According to TASK, a Si vacancy near the interface of SiO2 on the polar faces of 4H-SiC (model 4) (3.8 Å into the 4H-SiC from interface 2, the C face, (000-1), of 4H-SiC against SiO2, at a site bonded to 4 C) (remark: one site in one model; the same calculation in HSE06 missed its lab check) has an E(-1/-2) − EV in terms of the 4H-SiC valence band edge of 1.92 eV, an E(-2/-3) − EV in terms of the 4H-SiC valence band edge of 2.45 eV and an E(-3/-4) − EV in terms of the 4H-SiC valence band edge of 2.96 eV.